Calculated properties

At the MACE-MPA-0 (machine-learned potential) level, Pd2Ge (P63/mmc) (under 4.5 GPa) shows a volume of 15 Å³/atom.
According to GGA-PBE, NaLiNb2O6 (R3) has a hole mass (harmonic mean over directions) of 2.546 m_e.
According to DFT-LDA, Mo2W2S7Se (Pm) (biaxial ε∥ = -2.4%, (001) plane) has a computed band gap of 0.9 eV.
At the r2SCAN+D3(BJ) level, MoW3Se3Te5 (Pm) (uniaxial strain ∥ [010]: +1.6%) shows a volume of 24 Å³/atom.
According to GGA-PBE, BaCuRuAs2 (I-4m2) (+1% uniaxial strain along [001]) has a lattice constant a of 4.114 Å, a lattice constant c of 12.80 Å, a density of 6.927 g/cm³, a mean distance to the nearest neighbour of 2.653 Å, a shortest distance from Ba to its first shell of neighbours of 3.455 Å and a longest distance from Ba to its first shell of neighbours of 4.534 Å.
At the GGA-PBE level, β-AlNi (uniaxial strain ∥ [111]: -1%) shows a density of states within about 0.2 eV of the Fermi level of 0.421 states/eV per atom, a mean Fermi velocity of 6.976 10⁵ m/s, an energy relative to the unstrained cell of 1.180 meV/atom and a uniaxial stress, positive in tension of -3.050 GPa.
At the BLYP level, GaAgOS (P3m1) (under 7.5 GPa) shows a computed band gap of 0.0 eV.
According to AM05, W2Si (Ibam) has a formation energy of -0.2 eV/atom.